Formula  Symmetry  Case  Method  Remark  Result
ZnMg5O6  P-3m1  under 5 GPa  PBEsol+D3  -  cell volume per atom 9.1 Å³ per atom
Pb2SrS3  P-3m1  -  DFT (LDA)  doubtful: it includes the strain energy of another functional's geometry  ΔEf -1.16 eV/atom
InAgMg2Se4  I-42m  -0.75% (100) biaxial strain  DFT-r2SCAN  -  lowest zone-center optical phonon frequency (negative if imaginary) 45.61 cm^-1; average ε∞ 5.598; direction-averaged n(0) 2.366
Zn2Ag2Ca3P4  P-3m1  -  DFT-PBEsol  -  elastic stiffness c33 97.11 GPa; elastic stiffness c44 35.75 GPa; isotropic Poisson ratio (VRH) 0.269; polycrystalline longitudinal sound velocity 5.205 km/s; polycrystalline transverse sound velocity 2.926 km/s; Debye temperature (elastic) 359.2 K